crystal  case  theory  remark  NQCC C_Q for ¹⁷O [MHz]
a-InGaZnO4 (cooling rate 3 K/ps)  O atom (bonded to 3 In and 1 Zn; 2.84 Å from the defect) at interstitial H (charge -1; as a hydroxyl; nearest metals Zn at 2.3 Å, Zn at 2.6 Å, Zn at 2.6 Å, In at 2.7 Å and Zn at 2.9 Å)  LAK on r2SCAN geometries  such values missed their lab check; a learned potential made the glass; metals trap two of the electrons, and in HSE06 such forms are almost never as stable as charge +1; includes a lasting rearrangement of the glass  1.53